Simulation summary

bare GaAs(110), reaction Al(CH3)3(g) → Al(CH3)2* + CH3* (dissociative adsorption; Al(CH3)2 goes to the Ga atom and CH3 to the As atom) at two top atoms that surface each other across a trough (bare Ga and bare As), surface supercell of 1.35 nm² by r2SCAN+rVV10 => transition-state interatomic distance of the Al–Ga bond made in the reaction 2.52 Å, transition-state interatomic distance of the C–As bond made in the reaction 2.40 Å, TS bond length of the Al–C bond that is cleaved 3.19 Å, lower-bound estimate of the transition structure's imaginary frequency 395 cm⁻¹